Within DFT-HSE06, BaSrAg2Ga2 [P-3m1] is found to have a lowest zone-center optical phonon frequency (negative if imaginary) of 57.24 cm-1. Within DFT-PBEsol, Rb2PdCdHgCl8 [No. 8] (remark: doubtful) is found to have an orientationally averaged effective hole mass (harmonic average) of 2.978 m0. Ti2ZrNi4Sb4 [No. 121] was studied in DFT-r2SCAN, where its maximum zone-centre vibrational frequency of the computational cell equals 272.1 cm-1. Within DFT-PBEsol, CaGeF4 [No. 38] (remark: doubtful) is found to have an orientationally averaged effective hole mass (harmonic average) of 3.135 m0.